DFT results

According to DFT-r2SCAN, Ca2Ga2H2O8Si in I-42m, no. 121 has a largest shear thickness coupling k2 of 1.4 %, a largest clamped film e31f of 0.22 C/m² and a largest harvesting figure of 0.75 GPa.